Within r²SCAN+rVV10 on rev-vdW-DF2 geometries, an ordered monolayer of the phosphonic acid C18H39O3P (R-PO(OH)2 → RPO3H* + H*, R = octadecyl, H* on a surface anion) on unfunctionalized AlN(10-10) (remark: this kind of calculation missed its lab check; at one density or more, protons moved, so the layer isn't quite the equation's product; at one density or more, the molecules pull a cation off the surface, and may etch it) is found to have a grafting density σ with minimum energy per molecule (σ = 2.59, 3.24 or 4.32) of 3.24 molecules/nm².